DFT results

Ru4NbTa3 in #44 by LDA (remark: doubtful: it includes the strain energy of another functional's geometry) → enthalpy of mixing ΔH_mix from the Cmmm end members TaRu and NbRu -0.285 meV atom⁻¹